DFT results

PBEsol gives the band of the antisymmetric C-H stretch of CH3 bonded to O (2 modes per cell) at the reacting site after the step O-H* + Hf(MeCp)2Me(OMe) → O-Hf(MeCp)Me(OMe)* + MeCpH on low-cristobalite SiO₂(101) (single-silanol coverage: 4.9 nm⁻²) (in-plane cell area of 1.6 nm²) (remark: not checked against measurements; the product may have lower forms; rough, from few k-points) an infrared band strength per cell, summed over the two in-plane axes of 19 km/mol.